BaTa4O6 (space group P4/mmm, no. 123), substitutional strontium impurity at the barium site, 1 in 4 by MACE-MPA-0 (machine-learned potential) => substitution energy -0.10 eV
W3Ni2N (space group P4132), P substituting for N, 1 in 4 by PBEsol => substitution energy 3.61 eV